Computed values

- CsCl-type ruthenium monosilicide (Pm-3m), single germanium impurity atom: r2SCAN meta-GGA Ge solution enthalpy -0.29 eV, enthalpy of solution of Ge at saturation 0.25 eV, V(cell with one Ge solute) − V(pristine cell) 2.6 Å³